Computed values

formula & space group & system & functional & remark & isotropic hyperfine coupling constant a_iso for ¹¹⁵In [MHz] & anisotropic ¹¹⁵In hyperfine interaction constant b (A∥ = a + 2b) [MHz] \\
\hline
IGZO (InGaZnO4) & P2/m & substitutional Re impurity at the Ga site, Ga and Zn ordered in rows, charge +3, spin 1/2, about Cs symmetry, nucleus: In with 6 O at 2.11 to 2.36 Å, 3.72 Å from the atom with the most spin, mean of 2 alike & PBEsol on HSE06 geometries & the isotropic part lacks core polarization & 45.9 & 1.64 \\
bixbyite indium oxide & Ia-3 & pair made of a substitutional N impurity at the O site and a substitutional F impurity at the O site, charge +1, spin 1/2, about C1 symmetry, nucleus: In with 1 N at 2.11 Å, 4 O at 2.16 to 2.19 Å and 1 F at 2.28 Å, 2.11 Å from the atom with the most spin & DD-PBE0 on HSE06 geometries & the isotropic part lacks core polarization & -225 & -3.40 \\